[r²SCAN+rVV10//rev-vdW-DF2] the reaction Ir(CH2CHCHCH2)(Cp)* + O* → Ir(Cp)* + CH2CHCH(CH2)O* on Ir(100) (remark: this method puts whole depositions too far uphill): reaction energy (each species adsorbed separately) = -4.00 eV